Simulation summary

[scalar-relativistic MP2] isolated system of one neutral vanadium atom and one neutral bromine atom, lowest electronic state found, relative to the separate atoms (remark: not checked against measurements): interaction energy at a separation of 1.5 Å = 10.89 eV, interaction energy at a separation of 1.8 Å = 0.023 eV
[scalar-relativistic MP2] an isolated pair of neutral F and Ti atoms, lowest electronic state found, relative to the separate atoms (remark: not checked against measurements): interaction energy at a separation of 1.5 Å = -4.295 eV
[scalar-relativistic r2SCAN] an isolated pair of neutral Mg and Zr atoms, lowest electronic state found, relative to the separate atoms (remark: not checked against measurements): interaction energy at a separation of 0.2 Å = 9050.7 eV, interaction energy at a separation of 0.25 Å = 5609.7 eV, interaction energy at a separation of 0.3 Å = 3653.7 eV, interaction energy at a separation of 0.35 Å = 2500.6 eV, interaction energy at a separation of 0.4 Å = 1789.0 eV, interaction energy at a separation of 0.45 Å = 1321.9 eV
[scalar-relativistic PBE0] pair of neutral Pd atoms in vacuum, lowest electronic state found, relative to the separate atoms (remark: not checked against measurements): interaction energy at a separation of 2.4 Å = -0.857 eV